Within r²SCAN+rVV10, the reaction La-O + NH3 → La-NH2 + H-O of one molecule with one La-O bond in non-crystalline La2Si2O7 (post-reaction structure, one 2.36 Å bond selected for a low transition state, 7 O on the attacked La, 3 La on the leaving O, angles to that bond at O of 109° and 110°) (remark: a learned potential made the glass; other bonds change too; the attacked bond doesn't fully break) is found to have a separation between the La under attack and the departing O of 2.66 angstrom, a La–N_mol distance at the attacked La of 2.54 angstrom, an internuclear distance r from the transferred H to the N of the attacking molecule of 2.88 angstrom and a distance between the leaving-group oxygen and the transferring hydrogen of 0.98 angstrom. A rhenium interstitial in RuSi in Pm-3m was studied in r²SCAN (remark: not checked against measurements; it pushes an atom of Ru off its site), where its dissolution energy of Re, referenced to bulk Re equals 7.79 eV. Within rev-vdW-DF2, decomposition of adsorbed Hf(CH3O)(CH3) to adsorbed Hf(CH3O) and adsorbed CH3 on Hf/N-terminated HfN(100) is found to have a Hf-C bond length in the transition state (breaking bond) of 3.87 angstrom, a magnitude of the imaginary frequency at the transition state in the rigid-slab approximation of 206 cm-1, a total net Bader charge of the adsorbed species in the TS geometry of -0.62 e and an E_ZPE(TS) − E_ZPE(IS) of -0.01 eV. The complex formed by a lutetium atom occupying a hafnium lattice site and a fluorine atom occupying an oxygen lattice site in m-HfO2 (most favourable atomic arrangement for each defect charge) was studied in DD-r²SCAN (remark: not checked against measurements), where its acceptor ionization energy (0/−) equals 6.20 eV, its pressure coefficient of the (0/-1) charge transition level with respect to the valence band edge equals 24 meV/GPa and its pressure dependence of the (0/-1) level depth below E_C, d(E_C − E_T)/dP equals -16 meV/GPa.